Within r²SCAN, NbO3Y in No. 29 is found to have a cell volume per atom of 12.8 Å^3/atom.
Within r2SCAN+rVV10, Bi5Ga3 in No. 12 is found to have a cell volume per atom of 29.1 Å^3/atom.
Cu4Nb in No. 194 was studied in r²SCAN, where its cell volume per atom equals 13.2 Å^3/atom.
Within r²SCAN, Co3Fe2MnSi2Ta4 in No. 38 is found to have a cell volume per atom of 12.9 Å^3/atom.
ordered Sn0.5Ge0.5O2 in No. 88 was studied in r²SCAN, where its cell volume per atom equals 10.3 Å^3/atom.
Within r²SCAN, AuGeV2 in No. 1 is found to have a cell volume per atom of 15.0 Å^3/atom.
Within r²SCAN, Ba2O3 in No. 129 is found to have a cell volume per atom of 18.7 Å^3/atom.
GeSi2N4 in Cc was studied in r²SCAN, where its cell volume per atom equals 11.1 Å^3/atom.
Cu2NiO5W in No. 5 was studied in r2SCAN+U, where its cell volume per atom equals 12.6 Å^3/atom.
Within r²SCAN, Al2NbO5 in Pnnm is found to have a cell volume per atom of 10.8 Å^3/atom.
Within r²SCAN, Ca3NbO5 in No. 14 is found to have a cell volume per atom of 13.1 Å^3/atom.
CaRu2 in No. 227 was studied in r²SCAN, where its cell volume per atom equals 17.9 Å^3/atom.